{"formula": "RbCaVI2Cl4", "sg": "C2", "case": "AFM, alternating (110) planes", "xc": "r2SCAN", "max. atomic spin moment m_s [μ_B]": 1.885}
{"formula": "SrMg2P2O8", "sg": "R3m", "xc": "r2SCAN-L", "effective mass of electrons [m₀]": 0.48}